{"formula": "Ba4SrSn5O15", "sg": "P4/mmm", "case": "(201) surface", "xc": "DFT (r2SCAN)", "remark": "may be polar", "surface energy [J/m^2]": 1.38}
{"formula": "Ag2MgTe2", "sg": "R-3m", "case": "(11-26) surface", "xc": "r2SCAN+rVV10", "surface energy [J/m^2]": 0.58}
{"formula": "ClO3F(11-23) surface", "sg": "R3m", "xc": "r2SCAN+rVV10", "surface energy [J/m^2]": 0.07}
{"formula": "Ta3AsSe2", "sg": "P-62m", "case": "(10-10) surface", "xc": "DFT (PBEsol)", "surface energy [J/m^2]": 0.79}
{"formula": "CsTl3Sn4S6", "sg": "R3", "case": "(10-11) surface", "xc": "r2SCAN+rVV10", "remark": "perhaps lowered by a distortion", "surface energy [J/m^2]": 0.27}
{"formula": "Mg3GaN(310) surface", "sg": "Pm-3m", "xc": "DFT (r2SCAN)", "surface energy [J/m^2]": 1.12}
{"formula": "HgGaAlSiAs4", "sg": "Pc", "case": "(100) surface", "xc": "DFT (r2SCAN)", "surface energy [J/m^2]": 0.57}
{"formula": "CsAu2(110) surface", "sg": "Pmma", "xc": "r2SCAN+rVV10", "surface energy [J/m^2]": 0.49}